Simulation summary

When an unsupported 6-cation-layer HfO₂ (001) slab cleaved from the tetragonal P42/nmc phase (indexed in a 3.6 × 3.6 × 5.2 Å basis, double-sided replacement of oxygen with NH, 2 per side per 25 Å² cell) is calculated with r2SCAN+rVV10 (remark: not checked against measurements; it may have no barrier to the lower form; only metastable), the interlayer spacing between cation layers 1 and 2 (numbered from the surface, averaged over both faces) is 2.562 Å, the interlayer spacing between cation layers 2 and 3 (numbered from the surface, averaged over both faces) is 2.591 Å and the interlayer spacing between cation layers 3 and 4 (numbered from the surface, averaged over both faces) is 2.586 Å. We ran r2SCAN+rVV10 on a free-standing (011) film of 4 cation layers cut from polar orthorhombic (Pca21) ZrO2 (polar axis c, 1×2 cell, with 1 × (O²⁻ added on the positive face and O²⁻ taken off on the negative face) per 76 Å² cell, faces named by its polarization as cut) (remark: not checked against measurements; the film left that phase as it relaxed, and what it became depends on the search) and found that its cation layer 1–2 spacing (numbering from the +P face) is 1.026 Å, its cation layer 2–3 spacing (numbering from the +P face) is 2.488 Å and its cation layer 3–4 spacing (numbering from the +P face) is 1.335 Å. We ran r2SCAN+rVV10 on an antipolar Pbca Hf₀.₅Zr₀.₅O₂ (100) slab in vacuum (6 cation layers) (10.0 × 5.2 × 5.1 Å cell setting, Hf/Zr ordered in alternate layers, substitutional NH on 1 O site(s) per 27 Å² of each surface) (remark: not checked against measurements) and found that its interlayer spacing between cation layers 1 and 2 (numbered from the surface, averaged over both faces) is 2.530 Å, its interlayer spacing between cation layers 2 and 3 (numbered from the surface, averaged over both faces) is 2.692 Å and its interlayer spacing between cation layers 3 and 4 (numbered from the surface, averaged over both faces) is 2.322 Å.